Calculated properties

Q: What does r²SCAN+rVV10//rev-vdW-DF2 give for H₂* → 2 H* on acac-precovered Ru(0001) (1.9 acac/nm²) (1.59 nm² cell, acac: acetylacetonate) (remark: not checked against measurements; an adsorbed state may be short-lived)?
A: The reaction energy (each species adsorbed separately) is -0.77 eV.

Q: What does rev-vdW-DF2 give for the conversion of adsorbed Ti(NH₂)F₃ to adsorbed Ti(HF)(NH)F₂ on the N/Ti-terminated TiN(100) surface (remark: this method puts whole depositions too far uphill)?
A: The reaction energy (each species adsorbed separately) is 2.47 eV.

Task: estimate the r²SCAN+rVV10 result for the reaction N-H* + Ru(dmbd)(CO)3 → N-Ru(CO)3(dmbd·H)* (Ru(dmbd)(CO)3 = tricarbonyl(2,3-dimethylbutadiene)ruthenium) on AlN(0001) with 0.75 ML NH₂ + 0.25 ML NH₃ on the surface Al atoms (A = 1.00 nm² per cell) (remark: not checked against measurements; includes a surface proton's move; the polar slab has an unscreened field).
Answer: reaction energy (from the separated reactants to the adsorbed products) 1.79 eV

Task: estimate the HSE06-D3(BJ)//r²SCAN+rVV10 result for the reaction OH* + BuNH2 → C4H10N* + H2O (BuNH2 = butylamine) on methylated amorphous SiO₂ with 2.8 Si-CH₃/nm² and 1.4 OH/nm² (model of SiOCH) (A = 1.45 nm² per cell) (remark: not checked against measurements; one patch of a glass that a learned potential made; the slab may have a lower form).
Answer: reaction energy (from the separated reactants to the adsorbed products) -0.33 eV, reaction energy (from the separated reactants to the separated products) 0.08 eV and desorption energy of the gaseous product 0.41 eV